formula  symmetry  system  theory  remark  result
ordered W0.25Mo0.75O3  Amm2  -  HSE  -  calculated energy gap 1.1 eV
LaGaSb2 (110)  C222_1  8.5 Å thick  GGA-PBEsol  -  surface energy per unit area 0.9 J m-2
Mo4S3Te5  -  sheet  GGA-PBEsol  -  average DOS within approximately ±0.4 eV of the Fermi level 0.345 states/eV per atom
rutile germania (110)  P4_2/mnm  12.7 Å thick  r²SCAN  -  ionization potential (IP) 8.3 eV
WMoSe3Te  P3m1  neutral W-on-Te antisite defect (next to 3 Mo), 36 atoms per supercell  GGA-PBE  doubtful: the moment doesn't fit the electron count, so bands are partly filled on this k-mesh  calculated electronic gap between occupied and empty levels 0.000 eV
1T-HfS2  P-3m1  -  GGA-PBE  -  calculated minimum direct band gap 1.879 eV
Fe6Co6PtNi  P4mm  Ru replacing Co (site 4 of 6), Ru doping level: 16.7%  r²SCAN  -  average DOS within approximately ±0.4 eV of the Fermi level 0.643 states/eV per atom; near-EF spin polarization -30.62 %; net spin magnetic moment per cell 28.34 Bohr magnetons; largest local spin magnetic moment μ_spin 3.106 Bohr magnetons
Bi7Sb  R3m  Ge substituting for Bi (site 2 of 3), 7.14% Ge  GGA-PBE  -  unit-cell parameter a 8.999 Å; c-axis lattice parameter 12.04 Å; average distance from the dopant site to its 3 nearest neighbors 2.885 Å; per-atom volume change ΔV/V0 -3.289 %